Crystal & Symmetry & Functional & Magnetic moment [μB/atom] \\
\hline
HfBr$_2$Cl & #38 & HSEsol & 0.00 \\
ordered Rb$_{0.2}$Li$_{0.8}$Br & #82 & r2SCAN+rVV10 & 0.00 \\